DFT results

compound & symmetry & method & magnetic moment per atom [μB/atom] \\
\hline
BeAlAsTe & P3m1 & DFT-r2SCAN & 0.00 \\
LiCoPd$_2$ & P$\bar{6}$m2 & DFT-r2SCAN & 0.58 \\
AlSi2C2N & P3m1 & DFT-HSE06 & 0.00 \\
LaOBr & P4/nmm & DFT-r2SCAN & 0.00 \\
Ti2GeO6 & I41/amd & r2SCAN+rVV10 & 0.00 \\
Li$_4$Zn$_3$Al & P$\bar{4}$m2 & DFT-r2SCAN & 0.00 \\
PbHfO3 & I4/m & DFT-r2SCAN & 0.00 \\
ZnGa$_3$ON$_3$ & R3m & DFT-r2SCAN & 0.00 \\
Ba5O4 & I4/mmm & optB86b-vdW & 0.00 \\
Cu$_3$PO$_4$ & P$\bar{3}$m1 & r2SCAN+rVV10 & 0.00 \\
AlGeF$_5$ & P2$_1$2$_1$2$_1$ & DFT-r2SCAN & 0.00 \\
ordered In$_{0.8}$Ga$_{0.2}$N & I$\bar{4}$ & DFT-r2SCAN & 0.00 \\
CrNbO$_4$ & P2/c & DFT-r2SCAN & 0.00 \\
Ba2AuP & Pmc21 & r2SCAN+rVV10 & 0.00 \\
LiMo$_2$N$_3$ & P6$_3$/mmc & DFT-r2SCAN & 0.00 \\
Cu2MoO4 & I-42d & r2SCAN+U & 0.00 \\